DFT results

r2SCAN gives monoclinic PN$_2$H [No. 13] an elastic constant C$_{11}$ of 128 GPa, an elastic constant C$_{12}$ of 14.6 GPa, an elastic constant C$_{13}$ of 1.7 GPa, an elastic constant C$_{22}$ of 195 GPa, an elastic constant C$_{23}$ of 12.2 GPa and an elastic constant C$_{33}$ of 182 GPa. r2SCAN predicts that Sr7Ru4O19 [C2/m] has an elastic constant C$_{11}$ of 182 GPa, an elastic constant C$_{12}$ of 62.3 GPa, an elastic constant C$_{13}$ of 67.2 GPa, an elastic constant C$_{22}$ of 185 GPa, an elastic constant C$_{23}$ of 78.3 GPa and an elastic constant C$_{33}$ of 194 GPa. r2SCAN predicts that monoclinic Fe$_2$VSe$_4$ [No. 12] has an elastic constant C$_{44}$ of 35.2 GPa, an elastic constant C$_{55}$ of 23.1 GPa, an elastic constant C$_{66}$ of 17.7 GPa, an elastic constant C$_{15}$ of 13.0 GPa, an elastic constant C$_{25}$ of 9.4 GPa and an elastic constant C$_{35}$ of 28.7 GPa. r2SCAN gives tetragonal Ag$_2$MgGeS$_4$ [No. 82] an elastic constant C$_{11}$ of 75.7 GPa, an elastic constant C$_{12}$ of 53.6 GPa, an elastic constant C$_{13}$ of 53.5 GPa, an elastic constant C$_{33}$ of 72.2 GPa, an elastic constant C$_{44}$ of 20.2 GPa and an elastic constant C$_{66}$ of 25.8 GPa. r2SCAN gives tetragonal ZrTiZn [No. 129] an elastic constant C$_{11}$ of 140 GPa, an elastic constant C$_{12}$ of 92.3 GPa, an elastic constant C$_{13}$ of 78.6 GPa, an elastic constant C$_{33}$ of 155 GPa, an elastic constant C$_{44}$ of 62.4 GPa and an elastic constant C$_{66}$ of 38.2 GPa. r²SCAN+rVV10 gives La6Bi2Te3Se [C2/m] an elastic constant C$_{11}$ of 137 GPa, an elastic constant C$_{12}$ of 17.6 GPa, an elastic constant C$_{13}$ of 22.3 GPa, an elastic constant C$_{22}$ of 100 GPa, an elastic constant C$_{23}$ of 61.3 GPa and an elastic constant C$_{33}$ of 93.2 GPa. r2SCAN predicts that Ho5S7 [C2/m] has an elastic constant C$_{44}$ of 28.2 GPa, an elastic constant C$_{55}$ of 43.3 GPa, an elastic constant C$_{66}$ of 61.5 GPa, an elastic constant C$_{15}$ of -6.7 GPa, an elastic constant C$_{25}$ of -2.3 GPa and an elastic constant C$_{35}$ of 1.2 GPa. r2SCAN predicts that monoclinic Sc$_3$Hf$_2$NbN$_6$ [No. 12] has an elastic constant C$_{11}$ of 481 GPa, an elastic constant C$_{12}$ of 125 GPa, an elastic constant C$_{13}$ of 141 GPa, an elastic constant C$_{22}$ of 485 GPa, an elastic constant C$_{23}$ of 143 GPa and an elastic constant C$_{33}$ of 471 GPa. r2SCAN gives Sm3InS6 [Pnnm] an elastic constant C$_{11}$ of 127 GPa, an elastic constant C$_{12}$ of 64.6 GPa, an elastic constant C$_{13}$ of 51.4 GPa, an elastic constant C$_{22}$ of 140 GPa, an elastic constant C$_{23}$ of 51.0 GPa and an elastic constant C$_{33}$ of 152 GPa. r2SCAN predicts that monoclinic Cr$_2$TiS$_4$ [No. 12] has an elastic constant C$_{44}$ of 57.0 GPa, an elastic constant C$_{55}$ of 57.1 GPa, an elastic constant C$_{66}$ of 52.7 GPa, an elastic constant C$_{15}$ of -5.0 GPa, an elastic constant C$_{25}$ of 1.8 GPa and an elastic constant C$_{35}$ of 13.9 GPa. r²SCAN+rVV10 predicts that C18H14F4I2N2S2 [P-1] has an elastic constant C$_{24}$ of 0.7 GPa, an elastic constant C$_{25}$ of 0.9 GPa, an elastic constant C$_{26}$ of 1.0 GPa, an elastic constant C$_{34}$ of -1.4 GPa, an elastic constant C$_{35}$ of -2.2 GPa and an elastic constant C$_{36}$ of 1.9 GPa. r2SCAN predicts that orthorhombic BaCaAu$_3$ [No. 63] has an elastic constant C$_{44}$ of 20.1 GPa, an elastic constant C$_{55}$ of 26.4 GPa and an elastic constant C$_{66}$ of 17.0 GPa. r²SCAN+rVV10 predicts that triclinic GaPSe$_3$S [No. 1] has an elastic constant C$_{11}$ of 50.7 GPa, an elastic constant C$_{12}$ of 3.5 GPa, an elastic constant C$_{13}$ of 27.4 GPa, an elastic constant C$_{22}$ of 44.1 GPa, an elastic constant C$_{23}$ of 26.0 GPa and an elastic constant C$_{33}$ of 46.5 GPa. r2SCAN gives trigonal Ca$_{10}$(PO$_4$)$_6$Te [No. 147] an elastic constant C$_{11}$ of 131 GPa, an elastic constant C$_{12}$ of 51.8 GPa, an elastic constant C$_{13}$ of 63.3 GPa, an elastic constant C$_{33}$ of 180 GPa, an elastic constant C$_{44}$ of 44.3 GPa and an elastic constant C$_{14}$ of -0.3 GPa. r2SCAN predicts that Eu2PdSi3 [P6/mmm] has an elastic constant C$_{11}$ of 187 GPa, an elastic constant C$_{12}$ of 55.5 GPa, an elastic constant C$_{13}$ of 37.5 GPa, an elastic constant C$_{33}$ of 96.2 GPa and an elastic constant C$_{44}$ of 45.0 GPa. r2SCAN gives orthorhombic La$_3$NiRh$_2$In$_2$Sn [No. 38] an elastic constant C$_{44}$ of 24.5 GPa, an elastic constant C$_{55}$ of 39.8 GPa and an elastic constant C$_{66}$ of 41.0 GPa. r²SCAN+U+rVV10 gives monoclinic MnFeCl$_4$ [No. 12] an elastic constant C$_{44}$ of 5.2 GPa, an elastic constant C$_{55}$ of 6.8 GPa, an elastic constant C$_{66}$ of 3.9 GPa, an elastic constant C$_{15}$ of 1.6 GPa, an elastic constant C$_{25}$ of -1.7 GPa and an elastic constant C$_{35}$ of 0.0 GPa. r2SCAN gives trigonal Y$_3$RhCu$_2$ [No. 164] an elastic constant C$_{11}$ of 136 GPa, an elastic constant C$_{12}$ of 65.9 GPa, an elastic constant C$_{13}$ of 62.0 GPa, an elastic constant C$_{33}$ of 134 GPa, an elastic constant C$_{44}$ of 37.3 GPa and an elastic constant C$_{14}$ of -1.5 GPa. r2SCAN predicts that orthorhombic EuH$_2$ [No. 62] has an elastic constant C$_{11}$ of 77.3 GPa, an elastic constant C$_{12}$ of 22.0 GPa, an elastic constant C$_{13}$ of 22.2 GPa, an elastic constant C$_{22}$ of 88.1 GPa, an elastic constant C$_{23}$ of 29.9 GPa and an elastic constant C$_{33}$ of 93.4 GPa. r²SCAN+rVV10 gives C3H3F3LiNO3S [#14] an elastic constant C$_{11}$ of 22.7 GPa, an elastic constant C$_{12}$ of 9.5 GPa, an elastic constant C$_{13}$ of 11.0 GPa, an elastic constant C$_{22}$ of 18.2 GPa, an elastic constant C$_{23}$ of 6.1 GPa and an elastic constant C$_{33}$ of 23.6 GPa. r2SCAN gives orthorhombic ZrTi$_2$Sb [No. 63] an elastic constant C$_{44}$ of 53.2 GPa, an elastic constant C$_{55}$ of 114 GPa and an elastic constant C$_{66}$ of 53.8 GPa. r2SCAN gives monoclinic Ti$_3$Ni$_2$Rh [No. 10] an elastic constant C$_{46}$ of 0.4 GPa. r2SCAN gives M-fergusonite LuNbO$_4$ an elastic constant C$_{44}$ of 52.9 GPa, an elastic constant C$_{55}$ of 95.5 GPa, an elastic constant C$_{66}$ of 56.8 GPa, an elastic constant C$_{15}$ of 24.2 GPa, an elastic constant C$_{25}$ of -5.0 GPa and an elastic constant C$_{35}$ of -26.4 GPa. r2SCAN predicts that orthorhombic Ti$_6$Pd$_5$Au [No. 71] has an elastic constant C$_{44}$ of 83.8 GPa, an elastic constant C$_{55}$ of 104 GPa and an elastic constant C$_{66}$ of 84.1 GPa. r2SCAN gives monoclinic Sc$_8$MgC$_5$ [No. 12] an elastic constant C$_{46}$ of 8.1 GPa. r²SCAN+rVV10 predicts that C12H8Cl2N4Ni [P21/c] has an elastic constant C$_{44}$ of 5.3 GPa, an elastic constant C$_{55}$ of 5.4 GPa, an elastic constant C$_{66}$ of 4.4 GPa, an elastic constant C$_{15}$ of 2.0 GPa, an elastic constant C$_{25}$ of 1.4 GPa and an elastic constant C$_{35}$ of 8.3 GPa. r2SCAN gives tetragonal YZr$_2$Pd$_9$ [No. 123] an elastic constant C$_{11}$ of 255 GPa, an elastic constant C$_{12}$ of 126 GPa, an elastic constant C$_{13}$ of 124 GPa, an elastic constant C$_{33}$ of 252 GPa, an elastic constant C$_{44}$ of 93.2 GPa and an elastic constant C$_{66}$ of 97.6 GPa. r2SCAN gives orthorhombic Sr$_3$InAlSn$_2$ [No. 44] an elastic constant C$_{11}$ of 92.4 GPa, an elastic constant C$_{12}$ of 16.3 GPa, an elastic constant C$_{13}$ of 20.8 GPa, an elastic constant C$_{22}$ of 61.7 GPa, an elastic constant C$_{23}$ of 17.6 GPa and an elastic constant C$_{33}$ of 83.3 GPa. r2SCAN predicts that trigonal LaAlV$_2$O$_8$ [No. 164] has an elastic constant C$_{11}$ of 190 GPa, an elastic constant C$_{12}$ of 107 GPa, an elastic constant C$_{13}$ of 70.5 GPa, an elastic constant C$_{33}$ of 186 GPa, an elastic constant C$_{44}$ of 40.1 GPa and an elastic constant C$_{14}$ of 13.7 GPa. r2SCAN predicts that monoclinic SrCF [No. 12] has an elastic constant C$_{46}$ of 13.6 GPa. r2SCAN gives pyrochlore Gd$_2$Sn$_2$O$_7$ an elastic constant C$_{11}$ of 321 GPa, an elastic constant C$_{12}$ of 116 GPa and an elastic constant C$_{44}$ of 96.0 GPa. r²SCAN+U+rVV10 gives triclinic NiTa$_2$F$_{12}$ [No. 2] an elastic constant C$_{44}$ of 21.3 GPa, an elastic constant C$_{55}$ of 23.0 GPa, an elastic constant C$_{66}$ of 18.9 GPa, an elastic constant C$_{14}$ of -4.3 GPa, an elastic constant C$_{15}$ of -3.4 GPa and an elastic constant C$_{16}$ of 2.3 GPa.